[PBE+D3] orthorhombic AuAlSe2 (gold aluminum selenide) [Pmn2_1, #31], sheet, number of layers: 2: electron affinity = 4.27 eV
[DFT (PBE)] tetragonal zirconium(IV) oxide [P4_2/nmc, #137], (100)-oriented surface, slab thickness = 7.2 Å: electron affinity = 2.34 eV [observed: ZrO2 (phase not stated): electron affinity = 2.4 eV]
[HSE06@PBE] orthorhombic As1 Ga2 In1 P2 [Imm2, #44], (100)-oriented surface, slab thickness = 8.1 Å: electron affinity = 3.59 eV
[DFT (PBE)] ScAlN2 [P3m1], (11-20) surface, 10.0 Å film: electron affinity = 1.71 eV
[HSE06@PBE] tetragonal hafnium(IV) oxide [P4_2/nmc, #137], (100)-oriented surface, slab thickness = 3.6 Å: electron affinity = 1.69 eV [observed: HfO2 (phase not stated): electron affinity = 2.7 eV]
[DFT (LDA)] WSSe, sheet (remark: doubtful): electron affinity = 4.19 eV
[DFT (PBEsol)] orthorhombic Al5 As2 P3 [Imm2, #44], (010)-oriented surface, slab thickness = 9.8 Å: electron affinity = 4.75 eV
[HSE06@PBE] alpha-quartz silicon(IV) oxide [P3_221, #154], (0001)-oriented surface, slab thickness = 7.3 Å: electron affinity = 4.32 eV [observed: SiO2 (amorphous): electron affinity = 0.9 eV (300 K, approximate)]
[DFT (PBE)] CdHgBr4 (cadmium mercury bromide), sheet: electron affinity = 4.91 eV
[hybrid DFT (HSE06)] rocksalt yttrium(III) nitride, (110)-oriented surface, slab thickness = 6.9 Å: electron affinity = 1.66 eV
[PW91] orthorhombic ditantalum pentoxide [Cmmm, #65], (010)-oriented surface, slab thickness = 6.5 Å: electron affinity = 3.65 eV [observed: Ta2O5 (phase not stated): electron affinity = 3.3 eV]
[optB88-vdW] rhombohedral C2 Si1 Ta1 [R3m, #160], (11-20)-oriented surface, slab thickness = 6.4 Å: electron affinity = 4.32 eV